Simulation summary

[HSE] Ag₂CdSnTeS₂Se in Cm, No. 8, under uniaxial strain of +1.2% in the [010] direction: computed band gap Eg = 0.8 eV
[HISS] Mg₃Y₂Lu₂Co₂ in P2/m, No. 10: computed band gap Eg = 0.0 eV
[r2SCAN+D3(BJ)+SOC] MgZr₂Pt₉ in P4/mmm, No. 123: computed band gap Eg = 0.0 eV
[HSE] Ca₃Sc₃Si₂TaO₁₄ in P321, No. 150: computed band gap Eg = 6.2 eV
[HSE] Ga2ScB2N5 in R3m: computed band gap Eg = 3.2 eV
[LDA] CsMg₃ZnPAs₂ in Pmm2, No. 25, -1.5% biaxial strain in (010), no Poisson relaxation: computed band gap Eg = 0.9 eV
[OFR2] Ag₂FeCuBi₂O₈ in P4̄, No. 81: computed band gap Eg = 0.0 eV
[GGA-PBEsol] YRu3Ni2 in P6/mmm: computed band gap Eg = 0.0 eV
[HSE] Hg₃ZnSe₄ in Amm2, No. 38: computed band gap Eg = 0.3 eV
[GGA-PBEsol] Ti₂Nb₂CoAl₇ in Imm2, No. 44: computed band gap Eg = 0.0 eV
[OFR2] BaAgPO₄ in P4̄2₁m, No. 113: computed band gap Eg = 1.8 eV
[HSE12s] Ti₄AlN₃ MAX phase, (101̄0) in-plane biaxial strain of +3%: computed band gap Eg = 0.0 eV; vs experimental value: unstrained Ti4AlN3 (P63/mmc): band gap = 0 eV (a metal, no gap)